Calculated properties

Si segregant at the Ti-terminated Rh(111)/TiN(111) coincidence interface, one solute atom per 1.00 nm², matched at 16:13 surface cells, rotated by 13.9°, TiN strained by -0.4% and -0.4% by RPBE (remark: not checked against measurements; an idealized interface, with no sites tried inside the TiN) => solute binding energy at the most stable site relative to a substitutional site in bulk Rh, negative if bound 0.02 eV
cobalt solute at the Σ11[1-10](113) symmetrical tilt grain boundary in face-centered cubic rhodium, substituting for Rh 2.3 Å from the boundary plane, one solute atom per 0.84 nm² by r2SCAN meta-GGA (remark: this method missed its lab check) => dopant or impurity segregation energy, bulk Rh substitutional site as zero (negative if trapped) 0.02 eV
sulfur at the coincidence-lattice interface of rhodium (111) with the oxygen-terminated (0001) face of α-quartz SiO2, one solute atom per 0.81 nm², matched at 13:4 surface cells, rotated by 13.9°, SiO2 strained by -1.5% and -1.5% by RPBE (remark: not checked against measurements; an idealized interface, with no sites tried inside the SiO2) => solute binding energy at the most stable site relative to a substitutional site in bulk Rh, negative if bound -1.91 eV